First-principles data

Compound	Symmetry	System	Functional	Result	experimental value
Cr2VWMn4	R-3m	+1.5% biaxial strain in the (0001) plane	PET-OMAD-S (machine-learned potential)	elastic strain energy 4.619 meV/atom; mean in-plane normal stress in the tension-positive convention 4.307 GPa	-
zincblende CdSe	-	-0.5% uniaxial deformation along [110]	PBE0	calculated direct band gap 2.029 eV	unstrained CdSe (zincblende, F-43m): band gap = 1.7 eV (300 K)
monoclinic WRe₂SnTe₈	Pm	at 4 GPa	rev-vdW-DF2	D(E) averaged from about 0.4 eV below to about 0.4 eV above EF 0.607 states/eV per atom	-
cubic Pb₂AlTaO₆	Fm3̄m	-	DFT-PBEsol	min. optical phonon freq. at Γ (imag. as negative) 23.31 cm⁻¹; average high-frequency dielectric constant 6.582; orientationally averaged refractive index in the long-wavelength limit 2.566; birefringence Δn (ne − no) 0.000	-